Simulation summary

r2SCAN+rVV10 run on adsorbate-free In0.5Ga0.5As(110), etch step *Ga + *AsH2 + HF(g) → *Ga-F + AsH3(g) (HF turning AsH2 into AsH3, with its F going to Ga; once the site has reacted with 2 HF), 1.46 nm² surface cell (remark: the alloy is an ordered stand-in) finished: final-state length of the newly formed Ga–F bond = 1.78 Å